DFT results

Calculations on a Ga atom (bonded to 4 O; 3.50 Å from the defect) at an O vacancy holding one H (charge -1; as H on metal; the missing O was bonded to 2 In and 1 Ga; nearest metals In at 1.6 Å, In at 2.0 Å, In at 2.9 Å, In at 3.5 Å and Ga at 3.5 Å) in low-density amorphous InGaZnO$_{4}$ (5.24 g/cm³) with r²SCAN (remark: not checked against measurements; a learned potential made the glass; metals trap two of the electrons, and in HSE06 such forms are almost never as stable as charge +1; without the cell's charged background, about 0.2 eV higher per unit of positive charge; with the core hole its sign may differ) yield a Ga 1s binding energy shift without final-state effects, relative to the Ga average in the defect-free film of 0.12 eV and a defect-induced initial-state shift in the Ga 1s binding energy of the same atom of -0.23 eV.